Relaxed structures from a DFT study of these cases:
- a C dangling bond (backed by three Si) with added O near the interface of SiO2 on the polar faces of 4H-SiC
- a C dangling bond (backed by three Si) near the interface of SiO2 on the polar faces of 4H-SiC

They can include metastable forms and reference structures, such as a clean host or a free molecule. Learned potentials proposed many of the starting structures, and made any amorphous part.

A periodic cell (C91H7O64Si120, charge +1), relaxed in r2SCAN:
282
Lattice="11.0972 0 0 -0.4268 11.089 0 -0.8096 0.6209 25.9901" pbc="T T T"
O 1.445 2.971 0.127
C 4.051 4.623 0.503
C 5.024 1.591 0.642
C 3.167 7.612 0.607
C 7.978 1.033 0.72
C 0.924 5.402 0.692
C 6.149 6.866 0.686
C 8.271 9.036 0.69
C 10.857 0.134 0.756
C 2.161 2.159 0.81
C 9.914 3.079 0.765
C 7 3.894 0.774
C 9.15 6.088 0.803
C 0.173 8.325 0.786
C 5.311 9.8 0.771
C 2.345 10.521 0.757
Si 2.741 5.85 1.165
Si 3.833 2.885 1.263
Si 0.4 3.749 1.313
Si 5.729 5.145 1.293
Si 4.872 8.078 1.324
Si 1.899 8.787 1.341
Si 7.033 10.32 1.262
Si 1.454 0.519 1.434
Si 6.645 2.165 1.359
Si 8.674 4.351 1.395
Si -0.27 6.646 1.428
Si 7.833 7.339 1.35
Si 9.967 9.514 1.37
Si 4.061 11.02 1.367
Si 9.631 1.376 1.485
C 2.749 5.84 3.11
C 6.606 2.15 3.237
C 3.642 2.884 3.166
C 0.636 3.592 3.166
C 5.728 5.114 3.191
C 7.868 7.325 3.229
C 4.875 8.068 3.207
C 1.905 8.794 3.225
C 7.036 10.313 3.182
C 4.044 11.026 3.238
C 1.479 0.646 3.282
C 9.603 1.39 3.314
C 8.726 4.362 3.258
C -0.232 6.579 3.274
C 9.998 9.523 3.25
Si 2.352 4.125 3.79
Si 4.448 6.341 3.824
Si 1.494 7.066 3.848
Si 6.587 8.573 3.837
Si 6.18 0.426 3.866
Si 3.202 1.161 3.867
Si 0.209 1.886 3.898
Si 8.304 2.634 3.895
Si 5.335 3.391 3.857
Si 10.438 4.851 3.87
Si 7.434 5.604 3.862
Si 9.571 7.808 3.891
Si 3.608 9.297 3.867
Si 0.615 10 3.897
Si 8.725 10.751 3.896
C 5.318 3.379 5.744
C 2.342 4.117 5.703
C 10.451 4.841 5.744
C 7.443 5.596 5.744
C 4.453 6.34 5.722
C 1.493 7.068 5.737
C 6.589 8.565 5.732
C 6.173 0.415 5.752
C 3.19 1.167 5.756
C 0.206 1.899 5.77
C 8.301 2.63 5.766
C 9.583 7.806 5.766
C 3.608 9.3 5.756
C 0.621 10.021 5.777
C 8.726 10.754 5.772
Si 1.484 0.665 6.402
Si 9.583 1.394 6.386
Si 6.59 2.134 6.384
Si 3.615 2.89 6.384
Si 0.645 3.624 6.375
Si 8.73 4.359 6.371
Si 5.731 5.112 6.367
Si 2.762 5.838 6.377
Si -0.215 6.575 6.368
Si 7.864 7.328 6.369
Si 4.885 8.064 6.376
Si 1.91 8.791 6.395
Si 10.008 9.529 6.406
Si 7.017 10.276 6.4
Si 4.042 11.02 6.396
C 0.647 3.627 8.248
C 8.736 4.358 8.242
C 5.728 5.112 8.243
C -0.212 6.578 8.24
C 7.863 7.332 8.239
C 1.48 0.67 8.285
C 9.582 1.391 8.253
C 6.585 2.127 8.259
C 3.615 2.886 8.278
C 2.76 5.838 8.271
C 4.888 8.062 8.265
C 1.908 8.793 8.278
C 10.012 9.534 8.282
C 7.017 10.279 8.286
C 4.037 11.019 8.285
Si 6.996 3.858 8.842
Si 9.164 6.114 8.832
Si 7.878 0.917 8.921
Si 4.885 1.652 8.943
Si 1.912 2.4 8.926
Si 10.042 3.106 8.853
Si 4.035 4.608 8.922
Si 1.054 5.345 8.912
Si 6.166 6.831 8.897
Si 3.19 7.563 8.921
Si 0.198 8.298 8.906
Si 8.297 9.045 8.912
Si 5.311 9.783 8.928
Si 2.333 10.521 8.919
Si -0.662 11.265 8.913
C 10.053 3.095 10.711
C 6.987 3.849 10.69
C 9.163 6.119 10.678
C 7.88 0.922 10.827
C 1.909 2.409 10.828
C 4.039 4.609 10.825
C 1.052 5.342 10.819
C 6.167 6.829 10.789
C 3.194 7.566 10.823
C 0.194 8.294 10.792
C 8.296 9.045 10.802
C 5.311 9.783 10.828
C 2.327 10.523 10.803
C -0.667 11.274 10.801
C 4.881 1.651 10.867
Si 8.734 4.354 11.113
Si 1.473 0.675 11.417
Si 5.772 5.092 11.4
Si -0.257 6.56 11.407
Si 7.883 7.299 11.401
Si 1.897 8.798 11.426
Si 10.015 9.542 11.406
Si 9.589 1.426 11.461
Si 6.608 2.164 11.459
Si 3.602 2.901 11.506
Si 0.605 3.622 11.464
Si 2.765 5.842 11.463
Si 4.902 8.059 11.474
Si 7.021 10.279 11.451
Si 4.022 10.997 11.485
C 8.74 4.338 12.836
C 1.478 0.677 13.271
C 5.816 5.079 13.278
C -0.285 6.533 13.307
C 7.901 7.27 13.295
C 1.878 8.795 13.298
C 10.017 9.559 13.274
C 7.021 10.279 13.337
C 9.585 1.453 13.437
C 6.62 2.175 13.389
C 0.566 3.626 13.415
C 2.783 5.857 13.367
C 4.92 8.053 13.414
C 4.019 10.979 13.403
C 3.583 2.92 13.465
Si 7.637 5.437 13.812
Si 8.356 2.878 13.895
Si 10.196 4.792 13.864
Si 4.554 6.296 13.936
Si 1.421 7.072 13.908
Si 9.597 7.815 13.862
Si 0.619 10.045 13.896
Si 8.73 10.778 13.941
Si 6.167 0.427 13.973
Si 3.165 1.146 13.968
Si 0.227 1.874 14.002
Si 5.348 3.41 13.972
Si 6.662 8.527 13.977
Si 3.555 9.214 14.04
Si 2.247 4.194 14.053
C 8.72 4.406 15.161
H 1.26 7.147 15.354
O 9.539 7.951 15.492
O 0.674 10.215 15.542
O 6.042 0.433 15.588
O 2.963 1.029 15.6
O 5.508 3.617 15.604
O 4.788 6.156 15.565
O 6.99 8.567 15.609
O 8.735 10.525 15.573
O 0.434 1.663 15.662
O 1.991 4.475 15.67
O 3.321 8.936 15.654
Si 8.488 9.014 16.144
Si 1.537 0.549 16.23
H 8.7 4.448 16.247
Si 5.181 4.905 16.534
Si 6.217 0.746 17.15
H 10.405 1.753 17.101
Si 2.395 5.123 17.111
O 2.439 6.74 17.107
Si 3.078 8.236 17.115
O 7.444 1.785 17.302
O 3.875 4.555 17.422
O 6.271 5.269 17.665
O 8.757 8.968 17.712
O 4.885 1.448 17.767
O 4.547 8.166 17.773
O 1.235 11.509 17.83
O 6.085 10.402 17.864
O 10.011 1.53 17.957
O 2.094 9.101 18.068
O 1.496 4.57 18.339
Si 8.599 2.158 18.371
O 8.72 3.779 18.508
Si 5.579 9.057 18.623
O 8.953 6.484 18.695
Si 8.39 7.987 18.939
Si 1.477 10.323 18.935
O 6.778 8.06 19.044
Si 4.555 2.208 19.165
O 2.992 2.595 19.303
Si 5.88 5.032 19.262
O 5.488 3.476 19.436
Si 8.7 5.079 19.475
O 0.051 10.023 19.625
Si 1.876 3.694 19.664
H 4.828 5.927 19.735
O 8.141 1.462 19.764
O 4.839 9.54 19.962
O 7.229 5.231 20.138
O 0.522 2.986 20.211
O 2.492 10.656 20.177
O 4.959 1.151 20.315
O 9.043 8.587 20.28
O 9.798 4.87 20.638
Si 4.049 10.744 20.663
Si 10.083 9.706 20.794
O 2.417 4.65 20.893
Si 8.655 1.172 21.259
Si -0.531 3.601 21.292
O 9.244 10.997 21.297
O 9.5 2.48 21.732
O 1.03 6.701 21.765
O -0.222 9.061 22.057
O 7.341 0.925 22.199
Si 1.625 5.246 22.18
O 4.525 10.618 22.215
O 0.382 4.224 22.506
Si 0.174 7.667 22.737
Si 5.612 11.506 23.036
O 9.913 6.861 23.178
O 2.511 5.5 23.521
O 5.173 1.549 23.776
O 1.126 7.953 24.029
O 8.816 4.495 24.083
O 4.144 3.706 24.248
O 9.726 2.052 24.324
O 5.069 6.002 24.306
O 3.926 8.194 24.254
O 6.656 8.277 24.258
O 2.396 10.142 24.326
O 8.708 10.393 24.336
O 6.158 10.689 24.314
O -0.001 11.27 24.335
Si 9.523 5.945 24.438
O 2.595 1.637 24.455
Si 3.675 5.178 24.594
Si 4.098 2.204 24.745
Si 2.432 8.576 24.741
Si 5.311 7.528 24.801
Si 7.306 9.691 24.822
Si 1.497 11.328 24.904
Si 9.626 11.649 24.871
Si 8.745 3.15 25.011
O 7.395 2.169 25.308
O -0.157 5.843 25.267
O 8.446 6.768 25.341
H 6.229 4.5 25.67
H -0.654 8.887 25.681
H 4.464 10.44 25.669

A periodic cell (C91H7O64Si120, charge +2, net moment 1 μB), relaxed in r2SCAN:
282
Lattice="11.0972 0 0 -0.4268 11.089 0 -0.8096 0.6209 25.9901" pbc="T T T"
C 4.078 4.651 0.489
C 4.939 1.633 0.626
C 1.946 2.443 0.609
C 3.163 7.625 0.618
C 10.831 0.099 0.73
C 7.946 1.032 0.725
C 0.981 5.255 0.691
C 6.159 6.865 0.686
C 8.268 9.019 0.686
C 2.305 10.596 0.73
C 9.999 3.022 0.766
C 7.029 3.884 0.765
C 9.186 6.053 0.792
C 0.185 8.271 0.785
C 5.289 9.815 0.763
Si 3.714 2.94 1.239
Si 2.764 5.853 1.166
Si 6.597 2.173 1.345
Si 5.748 5.141 1.283
Si 7.849 7.319 1.339
Si 4.874 8.084 1.318
Si 1.889 8.819 1.33
Si 7.021 10.312 1.252
Si 4.03 11.05 1.348
Si 1.393 0.599 1.397
Si 0.501 3.598 1.437
Si 8.722 4.313 1.379
Si -0.239 6.578 1.437
Si 9.967 9.479 1.36
Si 9.61 1.345 1.488
C 2.745 5.84 3.115
C 1.459 0.677 3.25
C 6.588 2.149 3.229
C 3.615 2.898 3.151
C 5.726 5.11 3.185
C 7.874 7.314 3.223
C 4.873 8.07 3.204
C 1.9 8.808 3.217
C 9.995 9.517 3.243
C 7.026 10.307 3.177
C 4.028 11.035 3.226
C 9.594 1.38 3.321
C 0.614 3.597 3.269
C 8.732 4.35 3.252
C -0.224 6.564 3.28
Si 3.187 1.176 3.848
Si 5.312 3.389 3.842
Si 2.344 4.13 3.82
Si 7.433 5.593 3.85
Si 4.448 6.341 3.817
Si 1.496 7.072 3.845
Si 6.586 8.568 3.827
Si 6.166 0.424 3.853
Si 0.19 1.883 3.93
Si 8.29 2.627 3.887
Si 10.426 4.849 3.898
Si 9.573 7.802 3.883
Si 3.604 9.305 3.856
Si 0.61 10.015 3.876
Si 8.715 10.742 3.891
C 6.166 0.414 5.746
C 3.179 1.171 5.748
C 5.308 3.379 5.738
C 2.338 4.122 5.727
C 7.439 5.592 5.74
C 4.45 6.341 5.72
C 1.491 7.072 5.739
C 6.587 8.562 5.727
C 3.604 9.302 5.75
C 0.195 1.894 5.795
C 8.293 2.628 5.765
C 10.439 4.846 5.768
C 9.582 7.805 5.763
C 0.618 10.029 5.766
C 8.72 10.751 5.772
Si 1.479 0.666 6.403
Si 9.572 1.391 6.389
Si 6.581 2.133 6.376
Si 3.609 2.89 6.385
Si 0.636 3.626 6.384
Si 8.721 4.357 6.373
Si 5.726 5.109 6.359
Si 2.761 5.843 6.38
Si -0.218 6.579 6.371
Si 7.861 7.325 6.36
Si 4.882 8.065 6.367
Si 1.907 8.797 6.386
Si 10.006 9.53 6.397
Si 7.01 10.273 6.393
Si 4.034 11.023 6.386
C 8.728 4.357 8.249
C 5.723 5.112 8.242
C -0.214 6.582 8.246
C 7.86 7.333 8.236
C 1.477 0.67 8.291
C 9.573 1.391 8.261
C 6.578 2.126 8.258
C 3.61 2.885 8.283
C 0.641 3.628 8.261
C 2.757 5.842 8.277
C 4.884 8.064 8.262
C 1.905 8.797 8.276
C 10.009 9.536 8.28
C 7.011 10.279 8.284
C 4.032 11.021 8.283
Si 6.989 3.856 8.841
Si 9.161 6.115 8.831
Si 7.871 0.915 8.922
Si 4.881 1.649 8.944
Si 1.909 2.399 8.931
Si 10.036 3.106 8.859
Si 4.032 4.607 8.922
Si 1.053 5.347 8.917
Si 6.162 6.831 8.892
Si 3.188 7.565 8.92
Si 0.198 8.301 8.906
Si 8.295 9.045 8.907
Si 5.307 9.782 8.924
Si 2.331 10.521 8.919
Si -0.664 11.265 8.914
C 10.051 3.095 10.723
C 6.98 3.849 10.691
C 9.16 6.122 10.679
C 7.876 0.924 10.83
C 1.905 2.412 10.834
C 4.035 4.611 10.827
C 1.05 5.345 10.825
C 6.163 6.832 10.787
C 3.191 7.569 10.825
C 0.191 8.297 10.794
C 8.293 9.047 10.8
C 5.307 9.785 10.827
C 2.325 10.525 10.806
C -0.671 11.277 10.804
C 4.877 1.652 10.871
Si 8.72 4.365 11.115
Si 1.468 0.679 11.424
Si 5.765 5.098 11.403
Si -0.263 6.565 11.414
Si 7.875 7.305 11.403
Si 1.891 8.803 11.435
Si 10.008 9.547 11.413
Si 9.581 1.428 11.474
Si 6.601 2.167 11.467
Si 3.597 2.906 11.517
Si 0.6 3.627 11.476
Si 2.76 5.849 11.471
Si 4.897 8.065 11.479
Si 7.014 10.283 11.455
Si 4.017 11.001 11.493
C 8.748 4.328 12.838
C 1.478 0.677 13.276
C 5.82 5.077 13.278
C -0.285 6.533 13.312
C 7.903 7.267 13.295
C 1.878 8.796 13.305
C 10.017 9.557 13.277
C 7.021 10.277 13.338
C 9.586 1.45 13.443
C 6.62 2.174 13.395
C 0.568 3.626 13.421
C 2.785 5.859 13.372
C 4.921 8.054 13.414
C 4.019 10.978 13.408
C 3.584 2.921 13.473
Si 7.634 5.439 13.821
Si 8.352 2.879 13.908
Si 10.194 4.796 13.877
Si 4.554 6.3 13.945
Si 1.419 7.075 13.921
Si 9.594 7.817 13.873
Si 0.616 10.048 13.909
Si 6.165 0.427 13.987
Si 3.163 1.148 13.983
Si 0.227 1.875 14.018
Si 5.347 3.414 13.986
Si 6.66 8.528 13.987
Si 8.726 10.777 13.954
Si 2.246 4.199 14.068
Si 3.554 9.216 14.056
C 8.713 4.413 15.165
H 1.255 7.149 15.366
O 9.536 7.951 15.499
O 0.669 10.218 15.55
O 6.049 0.427 15.595
O 2.96 1.026 15.609
O 5.518 3.629 15.61
O 4.802 6.163 15.566
O 6.99 8.565 15.612
O 8.732 10.522 15.58
O 0.439 1.666 15.669
O 1.986 4.486 15.675
O 3.327 8.938 15.663
Si 8.485 9.013 16.161
Si 1.535 0.548 16.25
H 8.688 4.457 16.251
Si 5.189 4.915 16.547
H 10.422 1.784 17.127
Si 2.396 5.134 17.12
O 2.444 6.749 17.101
Si 3.084 8.244 17.134
Si 6.228 0.741 17.162
O 7.455 1.78 17.3
O 3.877 4.565 17.417
O 6.279 5.287 17.669
O 8.756 8.969 17.724
O 4.892 1.445 17.763
O 4.55 8.175 17.793
O 1.228 11.509 17.845
O 6.093 10.396 17.87
O 10.017 1.525 17.965
O 2.096 9.112 18.075
O 1.497 4.576 18.339
Si 8.604 2.154 18.38
O 8.722 3.777 18.502
Si 5.585 9.063 18.65
O 8.954 6.485 18.688
Si 8.393 7.985 18.954
Si 1.482 10.326 18.957
O 6.782 8.06 19.061
Si 4.566 2.212 19.16
O 3.003 2.598 19.282
Si 5.894 5.039 19.271
O 5.502 3.481 19.416
Si 8.711 5.079 19.472
Si 1.89 3.693 19.659
H 4.84 5.93 19.744
O 0.065 10.008 19.652
O 8.146 1.45 19.766
O 4.854 9.556 19.989
O 7.244 5.23 20.143
O 0.539 2.982 20.202
O 2.504 10.668 20.187
O 4.973 1.164 20.315
O 9.051 8.582 20.292
O 9.822 4.876 20.62
Si 4.058 10.764 20.681
Si 10.091 9.696 20.818
O 2.442 4.649 20.88
Si 8.673 1.172 21.261
Si -0.512 3.606 21.279
O 9.262 10.996 21.309
O 9.514 2.49 21.71
O 1.06 6.711 21.741
O -0.233 9.038 22.088
O 7.365 0.92 22.206
Si 1.649 5.253 22.161
O 4.519 10.662 22.238
O 0.4 4.237 22.487
Si 0.195 7.639 22.739
Si 5.638 11.518 23.051
O 9.972 6.784 23.193
O 2.531 5.53 23.499
O 5.268 1.585 23.826
O 8.827 4.448 24.097
O 1.122 7.896 24.056
O 4.111 3.701 24.212
O 2.677 1.54 24.315
O 9.669 1.972 24.259
O 5.092 5.979 24.304
O 3.928 8.165 24.265
O 6.68 8.229 24.266
O 2.374 10.093 24.334
O 8.729 10.316 24.325
O 6.173 10.653 24.305
O -0.001 11.252 24.303
Si 9.581 5.865 24.443
Si 3.68 5.178 24.574
Si 4.099 2.201 24.713
Si 2.43 8.539 24.748
Si 5.32 7.505 24.8
Si 7.316 9.652 24.814
Si 9.619 11.599 24.836
Si 1.5 11.32 24.858
Si 8.778 3.095 25.011
O 7.412 2.15 25.334
O -0.097 5.672 25.295
O 8.559 6.759 25.344
O 0.926 3.187 25.364
H 6.248 4.491 25.66
H -0.647 8.839 25.68
H 4.451 10.444 25.659

A periodic cell (C91H7O64Si120, charge +1, net moment 2 μB), relaxed in r2SCAN:
282
Lattice="11.0972 0 0 -0.4268 11.089 0 -0.8096 0.6209 25.9901" pbc="T T T"
C 4.06 4.633 0.496
C 4.932 1.625 0.628
C 3.167 7.612 0.619
C 10.845 0.105 0.739
C 7.956 1.033 0.727
C 1.867 2.409 0.653
C 0.971 5.293 0.704
C 6.155 6.857 0.688
C 8.27 9.019 0.687
C 2.32 10.562 0.729
C 10.008 3.035 0.774
C 7.028 3.881 0.768
C 9.18 6.059 0.799
C 0.182 8.28 0.787
C 5.297 9.809 0.764
Si 2.754 5.85 1.175
Si 3.725 2.925 1.256
Si 5.746 5.133 1.291
Si 7.848 7.317 1.345
Si 4.875 8.078 1.323
Si 1.894 8.802 1.332
Si 7.027 10.311 1.259
Si 1.43 0.566 1.399
Si 6.602 2.17 1.35
Si 0.525 3.631 1.432
Si 8.726 4.316 1.385
Si -0.239 6.587 1.436
Si 9.971 9.483 1.365
Si 4.035 11.034 1.353
Si 9.623 1.353 1.492
C 3.607 2.892 3.149
C 2.745 5.838 3.119
C 1.464 0.673 3.248
C 6.588 2.146 3.23
C 5.724 5.107 3.187
C 7.871 7.314 3.225
C 4.874 8.067 3.205
C 1.901 8.803 3.218
C 9.995 9.517 3.245
C 7.029 10.306 3.179
C 4.031 11.031 3.228
C 9.596 1.381 3.322
C 0.614 3.603 3.27
C 8.731 4.351 3.254
C -0.227 6.567 3.282
Si 5.316 3.387 3.846
Si 2.339 4.131 3.828
Si 4.446 6.34 3.824
Si 6.587 8.566 3.834
Si 6.168 0.421 3.86
Si 3.188 1.167 3.857
Si 0.194 1.887 3.928
Si 8.293 2.628 3.892
Si 10.428 4.85 3.903
Si 7.433 5.593 3.856
Si 1.492 7.07 3.852
Si 9.573 7.801 3.889
Si 3.605 9.3 3.862
Si 0.61 10.01 3.88
Si 8.718 10.743 3.897
C 6.166 0.413 5.747
C 5.307 3.377 5.737
C 2.339 4.122 5.729
C 7.438 5.592 5.742
C 4.45 6.34 5.723
C 1.49 7.071 5.741
C 6.586 8.562 5.73
C 3.18 1.17 5.75
C 0.197 1.893 5.791
C 8.293 2.628 5.766
C 10.438 4.847 5.77
C 9.581 7.805 5.765
C 3.604 9.301 5.752
C 0.618 10.028 5.766
C 8.72 10.751 5.772
Si 1.478 0.666 6.408
Si 9.573 1.391 6.393
Si 6.582 2.132 6.381
Si 3.608 2.889 6.392
Si 0.636 3.626 6.388
Si 8.721 4.358 6.38
Si 5.725 5.11 6.365
Si 2.76 5.843 6.387
Si -0.22 6.579 6.378
Si 7.86 7.325 6.367
Si 4.882 8.065 6.374
Si 1.906 8.796 6.393
Si 10.005 9.529 6.403
Si 7.011 10.274 6.399
Si 4.034 11.022 6.393
C 8.728 4.357 8.249
C 5.723 5.111 8.243
C -0.215 6.582 8.247
C 7.859 7.332 8.238
C 1.477 0.67 8.29
C 9.574 1.391 8.258
C 6.578 2.127 8.258
C 3.61 2.885 8.283
C 0.642 3.628 8.259
C 2.756 5.841 8.278
C 4.884 8.063 8.264
C 1.904 8.797 8.277
C 10.009 9.535 8.281
C 7.012 10.279 8.285
C 4.032 11.021 8.284
Si 6.989 3.858 8.845
Si 9.159 6.114 8.836
Si 7.871 0.917 8.923
Si 4.88 1.651 8.946
Si 1.907 2.401 8.932
Si 10.036 3.106 8.859
Si 4.031 4.608 8.925
Si 1.05 5.347 8.919
Si 6.162 6.831 8.896
Si 3.186 7.566 8.923
Si 0.195 8.301 8.909
Si 8.294 9.046 8.911
Si 5.306 9.784 8.928
Si 2.329 10.523 8.922
Si -0.667 11.266 8.916
C 10.049 3.096 10.716
C 6.982 3.849 10.693
C 9.16 6.12 10.681
C 7.876 0.923 10.829
C 1.905 2.41 10.834
C 4.035 4.61 10.827
C 1.049 5.344 10.824
C 6.164 6.831 10.789
C 3.19 7.569 10.825
C 0.192 8.296 10.796
C 8.294 9.046 10.802
C 5.308 9.785 10.828
C 2.325 10.525 10.806
C -0.67 11.275 10.803
C 4.878 1.651 10.87
Si 8.73 4.356 11.116
Si 1.47 0.676 11.42
Si 5.769 5.093 11.401
Si -0.26 6.563 11.411
Si 7.88 7.3 11.402
Si 1.895 8.8 11.431
Si 10.012 9.544 11.409
Si 9.585 1.427 11.464
Si 6.604 2.164 11.462
Si 3.599 2.902 11.51
Si 0.602 3.623 11.468
Si 2.762 5.845 11.466
Si 4.9 8.061 11.475
Si 7.018 10.28 11.451
Si 4.02 10.999 11.488
C 8.737 4.34 12.838
C 1.476 0.678 13.274
C 5.813 5.082 13.279
C -0.287 6.536 13.311
C 7.899 7.273 13.297
C 1.877 8.798 13.303
C 10.015 9.56 13.276
C 7.019 10.281 13.337
C 9.583 1.454 13.439
C 6.618 2.177 13.392
C 0.564 3.628 13.418
C 2.781 5.86 13.369
C 4.918 8.056 13.414
C 4.018 10.981 13.406
C 3.581 2.922 13.469
Si 7.634 5.44 13.814
Si 8.353 2.881 13.897
Si 10.193 4.795 13.867
Si 4.553 6.3 13.936
Si 1.419 7.075 13.911
Si 9.594 7.818 13.865
Si 0.617 10.047 13.9
Si 8.727 10.78 13.943
Si 6.167 0.428 13.975
Si 3.163 1.148 13.973
Si 0.225 1.876 14.004
Si 5.346 3.413 13.975
Si 6.66 8.529 13.979
Si 3.555 9.218 14.044
Si 2.246 4.197 14.055
C 8.717 4.409 15.163
H 1.258 7.149 15.358
O 9.535 7.953 15.495
O 0.671 10.216 15.546
O 6.051 0.431 15.59
O 2.961 1.028 15.604
O 5.51 3.625 15.606
O 4.792 6.165 15.565
O 6.987 8.571 15.611
O 8.732 10.528 15.575
O 0.434 1.665 15.664
O 1.994 4.482 15.67
O 3.329 8.944 15.661
Si 8.485 9.017 16.148
Si 1.534 0.549 16.235
H 8.696 4.451 16.249
Si 5.186 4.915 16.534
H 10.408 1.763 17.088
Si 2.4 5.135 17.108
O 2.445 6.751 17.103
Si 3.084 8.247 17.122
Si 6.221 0.749 17.151
O 7.447 1.789 17.307
O 3.88 4.569 17.421
O 6.278 5.285 17.661
O 8.755 8.975 17.715
O 4.886 1.456 17.755
O 4.545 8.182 17.797
O 1.228 11.511 17.836
O 10.017 1.535 17.944
O 6.082 10.41 17.876
O 2.096 9.109 18.073
O 1.499 4.582 18.334
Si 8.608 2.159 18.371
O 8.725 3.78 18.51
Si 5.582 9.07 18.646
O 8.954 6.491 18.693
Si 8.393 7.995 18.944
Si 1.485 10.33 18.944
O 6.782 8.069 19.057
Si 4.562 2.22 19.152
O 2.998 2.6 19.287
Si 5.887 5.045 19.258
O 5.494 3.489 19.421
Si 8.705 5.085 19.473
Si 1.886 3.701 19.652
H 4.837 5.94 19.733
O 0.072 10.015 19.652
O 8.165 1.451 19.762
O 4.86 9.558 19.996
O 7.236 5.237 20.137
O 0.532 2.995 20.197
O 2.508 10.675 20.177
O 4.977 1.169 20.303
O 9.051 8.591 20.284
O 9.809 4.881 20.631
Si 4.06 10.771 20.675
Si -1.001 9.699 20.813
O 2.437 4.653 20.879
Si 8.681 1.173 21.258
Si -0.516 3.612 21.28
O 9.271 10.999 21.312
O 9.517 2.49 21.718
O 1.052 6.709 21.742
O -0.233 9.037 22.085
O 7.37 0.921 22.199
Si 1.645 5.254 22.161
O 4.513 10.682 22.236
O 0.4 4.236 22.489
Si 0.185 7.638 22.741
Si 5.642 11.526 23.048
O 9.955 6.792 23.189
O 2.527 5.531 23.5
O 5.29 1.606 23.825
O 8.828 4.456 24.1
O 1.115 7.887 24.056
O 4.08 3.691 24.212
O 2.702 1.503 24.305
O 9.706 1.994 24.281
O 5.09 5.966 24.314
O 3.923 8.143 24.263
O 6.669 8.236 24.267
O 2.373 10.07 24.325
O 8.723 10.336 24.328
O 6.171 10.655 24.299
O 0.004 11.246 24.309
Si 9.576 5.879 24.452
Si 3.672 5.172 24.58
Si 4.105 2.191 24.714
Si 5.319 7.496 24.806
Si 2.426 8.521 24.752
Si 7.313 9.657 24.818
Si 9.628 11.607 24.849
Si 1.508 11.297 24.861
Si 8.789 3.109 25.023
O 7.432 2.148 25.334
O -0.109 5.688 25.291
O 8.537 6.762 25.344
O 0.953 3.101 25.386
H 6.25 4.491 25.663
H -0.65 8.846 25.682
H 4.456 10.438 25.661
